Calculated properties

BaZn2GeSi [#107]; DFT-r2SCAN; plasma frequency: 3.50 eV; rms Fermi velocity: 8.07 ×10⁵ m/s; resistivity times mean free path: 33.9 ×10⁻¹⁶ Ω m²; lowest plasma frequency: 2.83 eV; highest plasma frequency: 3.79 eV; resistivity times mean free path along best axis: 30.3 ×10⁻¹⁶ Ω m²